First-principles data

LaTaO4 (lanthanum orthotantalate) (P2/c) was studied in MACE-MPA-0 (machine-learned potential), where its E_form equals -3.43 eV per atom.
Within PBEsol, Al3CuS3Te2 (P-62m) is found to have an E_form of -0.36 eV per atom.
Ge4NiPdPt2 (Pm) was studied in WC, where its E_form equals -0.42 eV per atom.
Within PBEsol, MnS2 (manganese disulphide) (Pa-3) is found to have an E_form of -0.61 eV per atom. Experiment gives MnS2 (hauerite, Pa-3) a formation enthalpy of -223.8 kJ/mol (298 K).
Au3CuSn4 (P2/m) was studied in rSCAN (remark: doubtful: it includes the strain energy of another functional's geometry), where its E_form equals -0.09 eV per atom.
Sb2S3 (antimony(III) sulfide) (R-3m) was studied in PBE+D3, where its E_form equals -0.28 eV per atom. Measurements on Sb2S3 (Pnma) find a formation enthalpy of -35.7 kcal/mol, or -0.31 eV/atom (291 K).
Fe3ZnC (Pm-3m) was studied in PBEsol, where its E_form equals -0.02 eV per atom.
ordered Hf0.5Zr0.5NbN2 (Pmm2) was studied in optB88-vdW (remark: doubtful: it includes the strain energy of another functional's geometry), where its E_form equals -1.61 eV per atom.
ordered Sn0.5Si0.5C (R3m) was studied in PBEsol, where its E_form equals 0.39 eV per atom.
BaB6 (barium boride) (Pm-3m) was studied in PET-OMat-S (machine-learned potential), where its E_form equals -0.40 eV per atom. Measurements on it find a formation enthalpy of -79.6 kcal/mol (298 K).
Within PBEsol, paraelectric lithium metaniobate (R-3c) (remark: doubtful: it includes the strain energy of another functional's geometry) is found to have an E_form of -2.68 eV per atom. Experiment gives LiNbO3 (hexagonal, R3c) a formation enthalpy of -1365.2 kJ/mol, or -2.8299 eV/atom (298 K).
Co3Fe2Ni2Pd (Pmm2) was studied in TPSS (remark: doubtful: it includes the strain energy of another functional's geometry), where its E_form equals -0.01 eV per atom.
Within optB88-vdW, B4PbZn (Pmmm) (remark: doubtful: it relaxed to a cell whose proportions differ from the given one's by over 8%) is found to have an E_form of 0.56 eV per atom.
Within rev-vdW-DF2, GeIn4Te7 (P-3m1) is found to have an E_form of -0.21 eV per atom.
Within PET-OMAD-S (machine-learned potential), Ga2PSb (P3m1) is found to have an E_form of -0.19 eV per atom.
ordered TaW0.5Mo0.5S4 (Cm) was studied in rev-vdW-DF2 (remark: doubtful: it includes the strain energy of another functional's geometry), where its E_form equals -1.18 eV per atom.